First-principles data

formula  case  functional  remark  enthalpy of mixing from the two-dimensional end members BiSb₃Se₄Te₂ and BiSb₃S₄Te₂ of the same structure type [meV atom⁻¹]
BiSb3SeS3Te2  sheet  PBEsol  doubtful: it includes the strain energy of another functional's geometry  -0.106
BiSb3Se3STe2  sheet  PET-OMat-S (machine-learned potential)  -  1.706